Computed values

rutile FeF2 (space group P42/mnm), element: Fe by r²SCAN+U+V (U and V by linear response) => largest moment of an atom by r2SCAN+U+V 3.46 μB
KFeRuF7 (space group Imma, #74), element: Fe by r²SCAN+U+V (U and V by linear response) => largest moment of an atom by r2SCAN+U+V 4.12 μB